Calculated properties

1. the gas-phase reaction Hf(MeCp)2Me(OMe) → Hf(MeCp)2(OMe) + Me: a collision-limit estimate on r2SCAN-D4//PBE0-D3(BJ) (remark: not checked against measurements) log10 of an upper bound on the high-pressure rate constant in s⁻¹ (200 °C) -9.0, log10 of an upper bound on the high-pressure rate constant in s⁻¹ (300 °C) -4.2, log10 of an upper bound on the high-pressure rate constant in s⁻¹ (400 °C) -0.9
2. gas-phase reaction SiBrCl3 → SiBrCl2 + Cl: optB88-vdW//PBE0-D3(BJ) (remark: not checked against measurements) reaction enthalpy at 298 K 423.4 kJ/mol
3. baddeleyite-type hafnium oxide, interstitial Ru atom, M_tot = 2 μ_B at q = +4, M_tot = 1 μ_B at q = +3: HSE06 (remark: an unsure charge correction) transition level above valence band (+4/+3) 0.94 eV, transition level below conduction band (+4/+3) 4.77 eV
4. α-cristobalite SiO2(101) with 4.9 single silanols per nm², etch step (*O)3SiCl + HF(g) + H2O(g) → (*O)3SiF + HCl(g) + H2O(g) (HF replacing Cl, with H2O as the proton's relay), 1.63 nm² cell: HSE06-D3(BJ)//r2SCAN+rVV10 (remark: not checked against measurements) co-adsorption energy of both molecules before reaction (negative if bound) -1.22 eV, reaction energy (from the separated reactants to the separated products) -0.33 eV, reaction energy (from the separated reactants to the separated products, at the best site found) -0.42 eV